Dy2InTe (Cmcm); DFT (r2SCAN) (remark: 4f moments left out); magnetic moment 0.00 Bohr magnetons per atom
monoclinic Ti$_{7}$Al$_{2}$O$_{15}$ (C2/m, #12), neutral O vacancy (VO); DFT (r2SCAN); vacancy-induced Δμ$_{tot}$ 1.14 μB
tetragonal W$_{5}$Nb$_{4}$ (I4/mmm, #139); DFT (r2SCAN); incompressibility 251 GPa
Nb3Te2 (I4/mmm), (001) surface; r²SCAN+rVV10; work function φ 3.90 eV
cubic SnNi$_{4}$Sb$_{12}$ (Im$\bar{3}$, #204); r²SCAN+rVV10; calculated bandgap 0.00 eV
orthorhombic ordered Mg$_{0.5}$Zn$_{0.5}$S (Pna2$_{1}$, #33), (010) surface plane; DD-RSH-CAM, as a correction to r²SCAN; ionisation energy of the most stable surface (DD-RSH-CAM) 7.58 eV; EA (DD-RSH-CAM) 2.73 eV
triclinic NiAsO$_{3}$ (P1, #1); DFT (r2SCAN); maximum local magnetic moment 1.65 μB; spontaneous magnetization 0.00 T; min(E$_{non}$-FM) − E$_{FM}$ -15 meV per magnetic atom
rhombohedral GaRh$_{4}$Sc$_{3}$ (R$\bar{3}$m, #166); DFT (r2SCAN); magnetic moment 0.00 Bohr magnetons per atom
orthorhombic GaNaCs$_{2}$P$_{2}$ (Ibam, #72); G0W0 with spin-orbit coupling; calculated bandgap 2.45 eV
orthorhombic Sc$_{3}$Ge$_{7}$ (Cmmm, #65); r²SCAN+rVV10; incompressibility 89 GPa
tetragonal Pt$_{3}$TiSc$_{2}$ (P4/mmm, #123), (111) surface plane; DFT (PBEsol); work function φ 3.72 eV
hexagonal Fe$_{3}$MnTi$_{2}$ (P6$_{3}$/mmc, #194), (11$\bar{2}$0) surface plane; DFT (r2SCAN); surface energy per unit area 2.47 J/m²
tetragonal HfSiAs (P4/nmm, #129); DFT (r2SCAN); magnetic moment 0.00 Bohr magnetons per atom
tetragonal Ta$_{2}$Ba$_{3}$O$_{7}$ (I4/mmm, #139); r²SCAN+rVV10, from the elastic constants; polycrystalline P-wave velocity V$_{P}$ 5.51 km s⁻¹; polycrystalline shear wave velocity v$_{s}$ 2.96 km s⁻¹; Debye temperature θ$_{D}$ calculated from elastic constants 396 K
triclinic WV$_{7}$Ca$_{12}$O$_{32}$ (P1, #1); PBE0; average volume per atom 12.9 Å³ per atom
monoclinic Ti$_{2}$ScN$_{2}$ (C2/m, #12), neutral N vacancy (VN), N-rich; DFT (r2SCAN); E$_{f}$ 4.68 eV